Simulation summary

| formula | system | method | result |
|---|---|---|---|
| monoclinic HfO2 | Ba_Hf–v_O | r2SCAN | lowest total energy found for defects 3.57 Å apart minus that of the nearest pair in the 0 charge state 1.90 eV; lowest total energy found for defects 3.73 Å apart minus that of the nearest pair in the 0 charge state 2.51 eV; lowest total energy found for defects 3.92 Å apart minus that of the nearest pair in the 0 charge state 2.08 eV; lowest total energy found for defects 4.28 Å apart minus that of the nearest pair in the 0 charge state 2.38 eV; lowest total energy found for defects 4.52 Å apart minus that of the nearest pair in the 0 charge state 2.32 eV; lowest total energy found for defects 4.77 Å apart minus that of the nearest pair in the 0 charge state 2.11 eV |
| GaN | Ca_Ga–S_N | r2SCAN | lowest total energy found for defects 3.23 Å apart minus that of the nearest pair in the 0 charge state -0.35 eV; lowest total energy found for defects 3.73 Å apart minus that of the nearest pair in the 0 charge state -0.02 eV; lowest total energy found for defects 3.74 Å apart minus that of the nearest pair in the 0 charge state 0.06 eV; lowest total energy found for defects 4.54 Å apart minus that of the nearest pair in the 0 charge state 0.19 eV |
| 2H-WSe2 | Cl_Se–v_Se | r2SCAN | lowest total energy found for defects 4.68 Å apart minus that of the nearest pair in the +1 charge state 0.23 eV; lowest total energy found for defects 4.93 Å apart minus that of the nearest pair in the +1 charge state 0.13 eV |
| ZnO | Cl_O–v_Zn | r2SCAN | lowest total energy found for defects 3.23 Å apart minus that of the nearest pair in the -1 charge state 1.13 eV; lowest total energy found for defects 3.79 Å apart minus that of the nearest pair in the -1 charge state 1.15 eV; lowest total energy found for defects 4.57 Å apart minus that of the nearest pair in the -1 charge state 1.14 eV |